Calculated properties

Formula & Symmetry & Theory & Calculated band gap [eV] \\
\hline
GeSeS2 & No. 148 & DFT-r2SCAN & 2.07 \\